Calculated properties

* Na<sub>2</sub>AgAuTe<sub>2</sub> [P-6m2], (11-20)-oriented surface, 9.3 Å slab: PBEsol surface energy 0.36 J/m2
* CaH<sub>2</sub>PbO<sub>2</sub>Br<sub>2</sub> [Cm], (010)-oriented surface, 5.8 Å slab: r2SCAN+rVV10 (remark: doubtful: it includes the strain energy of another functional's geometry) surface energy 0.57 J/m2